First-principles data

Task: estimate the r²SCAN result for Cu3Au4Zn in I4/mmm.
Answer: bulk modulus K 152 GPa

Task: estimate the r2SCAN+rVV10 result for WMo2Se2S4 in P-6m2.
Answer: calculated smallest same-k valence-to-conduction gap with SOC 0.53 eV

Task: estimate the r²SCAN result for La6Ru2Zn in C2/m.
Answer: density of states at the Fermi level 0.89 per eV per atom

Q: What does r²SCAN give for MgPdAgAl in F-43m?
A: The CIE L* is 77, the CIELAB red-green coordinate a* is 32, the b* value is 16 and the C*_ab is 36.

Q: What does r²SCAN give for CaNi2GeSi in I4mm (remark: metallic, and in good metals electrons carry most of the heat)?
A: The ratio of bulk modulus to shear modulus is 1.92, the longitudinal speed of sound is 5.70 km/s, the transverse acoustic velocity is 3.16 km/s, the average acoustic velocity is 3.52 km/s, the Debye temp. is 418 K and the minimum lattice thermal conductivity is 1.1 W m-1 K-1.

Q: What does r²SCAN give for BaCu6Sn2 in P4/mmm?
A: The plasma frequency is 4.89 eV, the rms electron group velocity at E_F is 7.17 ×10⁵ m/s, the product of resistivity and mean free path is 15.5 ×10⁻¹⁶ Ω m², the lowest plasma frequency ω_p is 4.69 eV, the ħω_p (max) is 4.98 eV and the best-axis ρλ is 14.5 ×10⁻¹⁶ Ω m².

Q: What does r²SCAN give for Pt2TaGa in P4/mmm?
A: The average Bader charge of Pt is -1.00 e, the average Bader charge of Ta is 1.24 e and the average Bader charge of Ga is 0.76 e.

Q: What does r²SCAN give for MoMnRh2 in I4/mmm?
A: The plasma frequency is 4.54 eV, the rms electron group velocity at E_F is 3.70 ×10⁵ m/s, the product of resistivity and mean free path is 9.85 ×10⁻¹⁶ Ω m², the lowest plasma frequency ω_p is 3.85 eV, the ħω_p (max) is 4.85 eV and the best-axis ρλ is 8.83 ×10⁻¹⁶ Ω m².

Task: estimate the r²SCAN result for MgReF6 in R-3.
Answer: mean Bader basin volume V_Bader of Mg 4.5 Å^3, mean Bader basin volume V_Bader of Re 11.6 Å^3 and mean Bader basin volume V_Bader of F 14.8 Å^3

Q: What does r2SCAN+rVV10 give for alpha-RhBi4?
A: The bulk modulus K is 46 GPa.

Q: What does r²SCAN give for CrFeNi2 in I4/mmm?
A: The average volume per atom is 11.4 A^3/atom.

Task: estimate the r²SCAN result for Sc5As2S in Pnma.
Answer: E_form -1.35 eV atom⁻¹

Task: estimate the r²SCAN result for Rb3AmF8 in I4/mmm.
Answer: minimum Am–F interatomic distance 2.18 Å and minimum Rb–F interatomic distance 2.82 Å

Q: What does r²SCAN give for ScPd2Ge in Cmcm?
A: The CIE L* is 75, the CIELAB red-green coordinate a* is 0.00, the b* value is 1 and the C*_ab is 2.

Task: estimate the r2SCAN+U result for Ca2TiVO6 in P21/m.
Answer: calculated minimum direct energy gap 0.87 eV

Q: What does r²SCAN give for YCo2Si4 in Pnma?
A: The σ_abs/V for a small spherical nanoparticle in water at λ = 400–700 nm is 9.8 μm²/μm³ and the σ_abs/V for a small spherical nanoparticle in water at λ = 700–1350 nm is 5.3 μm²/μm³.

Task: estimate the r2SCAN+rVV10 result for Rb3Ta2NCl10 in I4/mmm.
Answer: average Bader charge of Rb 0.89 e, average Bader charge of Ta 2.62 e, average Bader charge of N -1.28 e and average Bader charge of Cl -0.66 e

Task: estimate the r²SCAN result for Sc2Ni2In in Cmmm.
Answer: real part of the dielectric function at 633 nm -0.74 and imaginary part of the relative permittivity at 633 nm 14

Q: What does r2SCAN+rVV10 give for Ca2Cd2Sb3 in C2/m?
A: The number of 4d electrons per cadmium atom in filled states is 10, the VBM-referenced center of mass of the occupied Cd 4d partial DOS is -9.33 eV, the number of 5s electrons per antimony atom in filled states is 1.8, the VBM-referenced center of mass of the occupied Sb 5s partial DOS is -9.45 eV, the number of 5p electrons per antimony atom in filled states is 4.6 and the VBM-referenced center of mass of the occupied Sb 5p partial DOS is -2.48 eV.

Task: estimate the r2SCAN+rVV10 result for SrIn2I8 in C2/m.
Answer: E_form -0.94 eV atom⁻¹

Q: What does r²SCAN give for YAuZn2 in Cmcm?
A: The DOS at the Fermi level (SOC included) is 0.57 per eV per atom.

Q: What does r²SCAN give for Ce2OS2 in Pnma?
A: The convex hull distance ΔE_hull is 0.0 meV per atom, the atomization energy per atom is 6.25 eV atom⁻¹ and the density is 5.31 g/cc.

Task: estimate the r2SCAN+U result for FrMo2O6 in Fd-3m.
Answer: DOS at the Fermi level (SOC included) 0.09 per eV per atom

Task: estimate the r²SCAN result for VW4Mo4 in Fmmm.
Answer: number of 3d electrons per vanadium atom in filled states 3.8, DOS-weighted average of E − E_F over occupied V 3d states -2.01 eV, number of 5d electrons per tungsten atom in filled states 4.9, DOS-weighted average of E − E_F over occupied W 5d states -2.96 eV, number of 4d electrons per molybdenum atom in filled states 5.2 and DOS-weighted average of E − E_F over occupied Mo 4d states -2.91 eV